DFT results

At the BEEF-vdW level, the (001) surface of AuSn3Sb [P21/c] (11.9 Å film) (remark: doubtful) shows a density of states within about 0.2 eV of the Fermi energy of 0.501 states/eV per atom.
At the DFT-LDA level, BaYIn2(110) surface [P4/mmm] (13.8 Å thin film) shows a density of states within about 0.2 eV of the Fermi energy of 0.815 states/eV per atom.
According to HSE06 hybrid DFT, Y3Au5 [P-62m] has a density of states within about 0.2 eV of the Fermi energy of 0.420 states/eV per atom.
According to DFT-LDA, MgSc4AgZn2(11-20) surface [R-3m] (7.2 Å thin film) has a density of states within about 0.2 eV of the Fermi energy of 1.289 states/eV per atom.
At the HSE06 hybrid DFT level, YRu2CP(100) surface [Cmcm] (5.6 Å thin film) shows a density of states within about 0.2 eV of the Fermi energy of 0.489 states/eV per atom.
According to GGA-PBEsol, VMo2(001) surface [C2/m] (8.7 Å thin film) has a density of states within about 0.2 eV of the Fermi energy of 0.780 states/eV per atom.
According to GGA-PBEsol, CuPSe(001) surface [Pnma] (10.7 Å thin film) has a density of states within about 0.2 eV of the Fermi energy of 0.475 states/eV per atom.
According to r2SCAN meta-GGA, Hf4NiSi(101) surface [P4/mcc] (4.0 Å thin film) has a density of states within about 0.2 eV of the Fermi energy of 0.833 states/eV per atom.
According to BEEF-vdW, Fe4Pt4Ni [I4/mmm] has a density of states within about 0.2 eV of the Fermi energy of 1.022 states/eV per atom, a DOS spin polarization near E_F of -58.00 % and a largest on-site spin moment of 2.839 μ_B.
At the r2SCAN+D3(BJ)-ATM level, the (010) surface of V3Mo2Ru [Cmmm] (6.4 Å film) shows a density of states within about 0.2 eV of the Fermi energy of 0.983 states/eV per atom.
According to EV93, ZnSnSbBi [R3m] has a density of states within about 0.2 eV of the Fermi energy of 0.167 states/eV per atom and a ⟨v_F⟩ of 5.116 10⁵ m/s.
At the HSE06 hybrid DFT level, YScIrNi(110) surface [F-43m] (11.6 Å thin film) shows a density of states within about 0.2 eV of the Fermi energy of 0.463 states/eV per atom.
At the r2SCAN meta-GGA level, CoCr2Te4(110) surface [C2/m] (11.2 Å thin film) shows a density of states within about 0.2 eV of the Fermi energy of 0.429 states/eV per atom, a DOS spin polarization near E_F of 37.06 % and a largest on-site spin moment of 3.521 μ_B.
According to GGA-PBEsol, a (11-20)-oriented film of Pt2NiAg (≈8-Å-thick layer) has a density of states within about 0.2 eV of the Fermi energy of 1.370 states/eV per atom, a DOS spin polarization near E_F of -51.72 % and a largest on-site spin moment of 0.918 μ_B.
At the r2SCAN meta-GGA level, a (10-11)-oriented film of Ir3Sn4 (approx. thickness 7 Å, Ge instead of the outermost Sn) (remark: doubtful) shows a density of states within about 0.2 eV of the Fermi energy of 0.447 states/eV per atom.
According to HSE06 hybrid DFT, CoPdP(100) surface [P4/nmm] (7.1 Å thin film) (remark: doubtful) has a density of states within about 0.2 eV of the Fermi energy of 0.309 states/eV per atom.
At the TASK level, Pd3S2 [R32] shows a density of states within about 0.2 eV of the Fermi energy of 0.351 states/eV per atom.
According to r2SCAN+rVV10, the (11-20) surface of δ-Al3Ni2 [P-3m1] (4.0 Å film) has a density of states within about 0.2 eV of the Fermi energy of 0.673 states/eV per atom.
At the vdW-DF level, the (010) surface of Ca6Zn5Ga [Cmmm] (7.6 Å film) (remark: doubtful) shows a density of states within about 0.2 eV of the Fermi energy of 0.780 states/eV per atom.
At the HSE06 hybrid DFT level, the (010) surface of FeTi2Si2 [C2/m] (7.5 Å film) shows a density of states within about 0.2 eV of the Fermi energy of 0.340 states/eV per atom, a DOS spin polarization near E_F of -8.54 % and a largest on-site spin moment of 2.851 μ_B.
According to GGA-PBEsol, YNiP2 [I-4m2] has a density of states within about 0.2 eV of the Fermi energy of 0.314 states/eV per atom, a ⟨v_F⟩ of 6.085 10⁵ m/s, a VRH shear modulus G of 86.85 GPa, an isotropic Young's modulus in the Voigt–Reuss–Hill (VRH) scheme of 214.2 GPa, a second-order elastic constant C11 of 228.0 GPa and a second-order elastic constant C12 of 89.12 GPa.
At the optB88-vdW level, SrZn(001) surface [Pnma] (6.2 Å thin film) (remark: doubtful) shows a density of states within about 0.2 eV of the Fermi energy of 0.740 states/eV per atom.
According to GGA-PBEsol, WMo2Co2(100) surface [I4mm] (10.8 Å thin film) has a density of states within about 0.2 eV of the Fermi energy of 1.099 states/eV per atom, a DOS spin polarization near E_F of -20.00 % and a largest on-site spin moment of 0.924 μ_B.
According to r2SCAN meta-GGA, Sc3Rh2In3(10-10) surface [P-62m] (19.2 Å thin film) (remark: doubtful) has a density of states within about 0.2 eV of the Fermi energy of 0.555 states/eV per atom.
At the r2SCAN meta-GGA level, a (100)-oriented film of PdAu2Sn6 (approximately 10 Å thick, indexed in the ordered unit cell, with Ge on the outermost Sn sites) (remark: doubtful) shows a density of states within about 0.2 eV of the Fermi energy of 0.493 states/eV per atom.
According to r2SCAN+SOC, ScHfN [P3m1] has a density of states within about 0.2 eV of the Fermi energy of 0.676 states/eV per atom and a ⟨v_F⟩ of 2.899 10⁵ m/s.
At the r2SCAN meta-GGA level, Pd6AuSb2(010) surface [C2/m] (4.1 Å thin film) shows a density of states within about 0.2 eV of the Fermi energy of 0.534 states/eV per atom.
According to GGA-PBEsol, TaNb6Co6(10-11) surface [R-3m] (12.6 Å thin film) has a density of states within about 0.2 eV of the Fermi energy of 1.252 states/eV per atom.
According to DFT-LDA, Ti4Ga5Sn [P4/m] has a density of states within about 0.2 eV of the Fermi energy of 0.495 states/eV per atom.
According to BEEF-vdW, a (010)-oriented film of TiNi5 (approx. thickness 10 Å, Au instead of the outermost Ni) has a density of states within about 0.2 eV of the Fermi energy of 0.608 states/eV per atom.
According to r2SCAN meta-GGA, Mg2PtSn(110) surface [P4/mmm] (4.4 Å thin film) (remark: doubtful) has a density of states within about 0.2 eV of the Fermi energy of 0.302 states/eV per atom.
At the HSE06 hybrid DFT level, Zr6Ga2Al(10-10) surface [P-62m] (19.5 Å thin film) shows a density of states within about 0.2 eV of the Fermi energy of 0.922 states/eV per atom.